First-principles data

Within DFT (r2SCAN), Cs3Ge3SbCl12 in R3m is found to have an electronic permittivity of 3.88.

Within isotropic Eliashberg theory in PBEsol, La2BiTe in R-3m is found to have a superconducting temperature by isotropic Eliashberg theory of 0.0 K.

Cs2Cu2SnS4 in Ibam was studied in DFT (r2SCAN), where its volume equals 25.9 Å³/atom.

Within hybrid DFT (HSE06), Cs2MgSnCl6 in Fm-3m is found to have a computed band gap of 3.88 eV.

Within time-dependent LDA, Re2Pt4Si in P4/mmm is found to have a main peak of electron energy loss by TDDFT of 29.1 eV.

LiCaSb in P63/mmc was studied in DFT (r2SCAN), where its computed least direct gap equals 1.37 eV.

Ba2CaPbF8 in P4/mmm was studied in DFT (r2SCAN), where its volume equals 17.5 Å³/atom.

Rh2O3 in R-3c was studied in DFT (r2SCAN), where its bulk modulus equals 251 GPa.